Simulation summary

PBEsol gives antiperovskite Mn₃GaC a density of 7.70 g/cm³, an energy above competing phases of 21 meV/atom and a states at Fermi level of 0.64 per eV per atom. r2SCAN gives Cu₂IrWRe₂S₈ (I4̄2m) a magnetic moment of 0.00 μB per atom. r2SCAN gives Li₁₈Rh₄Be₃H₁₅ (I4mm) a magnetic moment of 0.00 μB per atom. PBEsol gives Mg₂NiRh₅Si₂ (P4/mbm) a bulk modulus of 178 GPa.